DFT results

At the r2SCAN level, the (0 0 1) surface of monoclinic TiMoN2O2 in C2/m (18.9 Å film) shows a theoretical E_gap of 1.6 eV. According to PBE+D3(BJ), a sheet of tetragonal SnF4 in I4/mmm (4 layers) has a theoretical Eg^dir of 3.369 eV. According to PBE, double perovskite Sr2MgWO6 in I4/m has a theoretical maximum gap around the Fermi energy of 3.047 eV and a theoretical occupied-unoccupied gap of 3.047 eV. In the lab, Sr2MgWO6 (I4/m) shows an optical gap of 3.6 eV (onset of absorption, approximate). At the PBE level, cubic Fe3Ag in Pm-3m shows a V/N of 13 Å³ per atom.